Computed values

* Ba<sub>2</sub>Ir<sub>9</sub>Al<sub>9</sub> (P4/nmm): r²SCAN+rVV10 shear modulus 55 GPa, Young's modulus 132 GPa
* CuGe<sub>2</sub>As<sub>3</sub> (Cc): r2SCAN meta-GGA bulk modulus 72 GPa
* NaLiBa<sub>2</sub>B<sub>12</sub>Se<sub>2</sub> (C2/m): r2SCAN meta-GGA bulk modulus 77 GPa
* Zr<sub>3</sub>Be<sub>5</sub>Si (P-6m2): r2SCAN meta-GGA bulk modulus 131 GPa
* TiGe<sub>2</sub>O<sub>6</sub> (C2/c): HSE06 hybrid DFT calculated band gap 5.21 eV
* TiAuHg<sub>2</sub> (P4/nmm): r2SCAN meta-GGA energy of formation -0.14 eV/atom
* Fe<sub>3</sub>Pd<sub>8</sub> (C2/m): r2SCAN meta-GGA energy of formation -0.15 eV/atom
* (001) Ba<sub>4</sub>LaSbSe<sub>4</sub> surface (I4/m): r2SCAN meta-GGA surface energy 0.37 J/m2